Computed values

Within r²SCAN+rVV10, the reaction Si-N + H2 → Si-H + H-N of one molecule with one Si-N bond in Si₄O₅N₂ with an amorphous structure (at one 1.74 Å bond picked as typical, with the attacked Si bonded to 2 O and 2 N, and the leaving N to 3 Si at angles of 115° and 126° to the bond, in the product) (remark: a learned potential made the glass) is found to have a distance from the attacked Si to the leaving N of 3.32 Å, a distance from the attacked Si to the molecule's attacking H of 1.44 Å, a distance from the molecule's attacking H to the transferred H of 2.60 Å and a distance from the leaving N to the transferred H of 1.02 Å.

Within r²SCAN+rVV10, the reaction Si-N + HCl → Si-Cl + H-N of one molecule with one Si-N bond in hydrogenated amorphous silicon carbonitride (a-SiCN:H, 21 at.% H, Si₄₆N₃₂C₂₆H₂₈ cell) (at one 1.73 Å bond picked as typical, with the attacked Si bonded to 1 H, 2 N and 1 C, and the leaving N to 3 Si at angles of 123° and 126° to the bond, in the product) (remark: the glass is a bond-switching model; other bonds change too; the molecule splits at another bond first; the attacked bond doesn't fully break) is found to have a distance from the attacked Si to the leaving N of 1.92 Å, a distance from the attacked Si to the molecule's Cl of 2.37 Å, a distance from the molecule's Cl to the transferred H of 1.94 Å and a distance from the leaving N to the transferred H of 1.03 Å.